According to HSE06 on r2SCAN geometries, As replacing O at the I_1 fault, (0001) plane, in ZnO (zinc oxide) in P6_3mc (q = -1) (remark: not checked against measurements) has a dopant segregation energy at the site closest to the fault plane, taken from the side of the polar fault with the lower dopant energy, negative values meaning segregation is favored of -0.068 eV.
According to HSE06 on r2SCAN geometries (VASP), Sb substituting for Ga at the (110) antiphase boundary in GaP (gallium phosphide) in F-43m (with an in-plane translation away from the ideal structure, q = 0) (remark: not checked against measurements; the reference site may not be converged) has an E_seg at the site nearest the fault plane, negative for binding of -0.831 eV.
According to PBEsol on rescaled r2SCAN geometries (VASP), Ge on P's site at the intrinsic stacking fault on (111) in AlP in F-43m (charge -1) (remark: not checked against measurements; uncertain by about 0.005 eV from the potential step across the fault) has a dopant segregation energy at the site closest to the fault plane, taken from the side of the polar fault with the lower dopant energy, negative values meaning segregation is favored of 0.008 eV and a minimum segregation energy over sites near the planar fault, for the side of the polar fault on which the defect has the lower energy, negative if bound to the fault of -0.009 eV.
At the RPBE on r2SCAN geometries level, Zr on W's site at the coherent twin boundary on (112) in W in Im-3m (remark: not checked against measurements) shows an E_seg at the site nearest the fault plane, negative for binding of -0.079 eV.
According to r²SCAN, V_Ru at the (112) APB in RuAl (ruthenium aluminide) in Pm-3m (R = 1/2[11-1], after in-plane sliding away from the ideal structure) (remark: not checked against measurements; may be too low, as whole planes slid) has an E_seg at the site nearest the fault plane, negative for binding of -0.114 eV.
According to r²SCAN, Na substituting for Zn at the (111) coherent twin boundary in ZnTe (zinc telluride) in F-43m (ortho-twin, in the -1 charge state) (remark: not checked against measurements) has a dopant segregation energy at the site closest to the fault plane, taken from the side of the polar fault with the lower dopant energy, negative values meaning segregation is favored of -0.021 eV and a minimum segregation energy over sites near the planar fault, for the side of the polar fault on which the defect has the lower energy, negative if bound to the fault of -0.026 eV.
At the r2SCAN+rVV10 on rescaled rev-vdW-DF2 geometries level, Al in place of one Rh atom 0.2 Å below the Al/Rh-terminated RhAl(110) surface (remark: the same calculation in rev-vdW-DF2 missed its lab check on pure metals; reference state: run without spin, though it may be magnetic) shows an E_seg (vs. equivalent site 4.3 Å deep, negative when this site is preferred) of -1.71 eV.
According to HSE06 on r2SCAN geometries (VASP), Cd on Ga's site at the coherent twin boundary on (111) in GaAs in F-43m (a rotation twin, charge -1) (remark: not checked against measurements; uncertain by about 0.005 eV from the potential step across the fault) has a dopant segregation energy at the site closest to the fault plane, taken from the side of the polar fault with the lower dopant energy, negative values meaning segregation is favored of -0.025 eV.